Formula	Space group	Case	observed	Functional	Remark	Result
AlLa3	I4/mmm, No. 139	-	-	BEEF-vdW	-	formation energy -0.2 eV/atom
ordered GeS0.5Te1.5	Cm, No. 8	+1.6% biaxial strain in the (001) plane	-	r2SCAN+D3(BJ)	doubtful: a label or description may not fit the structure that was computed	energy relative to the unstrained cell 2.441 meV/atom; mean in-plane stress, positive in tension 0.750 GPa
inverse perovskite InNSc3	-	-3.6% uniaxial strain along [110]	-	optB88-vdW	-	calculated band gap 0.0 eV
As2Cd2Ge2P2PbSn	P1, No. 1	-0.8% biaxial strain in the (100) plane	-	MACE-MPA-0 (machine-learned potential)	-	volume 25 Å³/atom
zirconium nitride iodide	P4/nmm, No. 129	-	-	rVV10	-	formation energy -1.6 eV/atom
platinum(IV) sulfide	P63mc, No. 186	+1.6% biaxial strain in the (0001) plane, other dimensions held	-	r2SCAN+D3(BJ)	-	calculated smallest direct gap 1.249 eV
CSe2TaV	P3m1, No. 156	+0.75% biaxial strain in the (11-20) plane	-	r2SCAN+D3(BJ)	without LO-TO splitting	highest zone-center phonon 587 cm-1
ordered CdS0.2Te0.8	R3m, No. 160	-	-	HSE06	-	lowest optical phonon at the zone centre (negative if imaginary) 22.55 cm⁻¹
HfMg2Pt4ScSr2	C222, No. 21	-	-	HSE06	-	calculated band gap 0.0 eV
Ti2InAl3	Cmmm	-	-	LDA	-	formation energy -0.4 eV/atom
Ga2SSi	I-42d, No. 122	-	-	HSE06	without LO-TO splitting	highest zone-center phonon 414 cm-1
Br4InNa	I-4, No. 82	-	-	LDA	-	formation energy -1.3 eV/atom
C3Ca3Se	P-6m2, No. 187	+1% biaxial strain in the (0001) plane	-	PET-MAD-S 1.6+D3(BJ) (machine-learned potential)	-	energy relative to the unstrained cell 1.873 meV/atom; mean in-plane stress, positive in tension 1.614 GPa
Cu2In4SbPTe4	C222	-	-	HSE06	-	calculated band gap 0.7 eV
barium monoxide	P63/mmc, No. 194	started as wurtzite	BaO (NaCl type, Fm-3m): smallest direct gap 3.98 eV (single crystal, 2 K, direct gap at X point)	HSE06	-	calculated smallest direct gap 3.430 eV
FeNi5	P-62m, No. 189	-	-	PBEsol	-	magnetic moment 1.0 μB/atom